Calculated properties

[r2SCAN+rVV10] Cs2TeOF4 (Cmcm, orthorhombic), (010) slab: surface energy = 0.2 J/m2
[r²SCAN] ordered W0.75Mo0.25S2 (P-6m2, hexagonal): bulk modulus = 43 GPa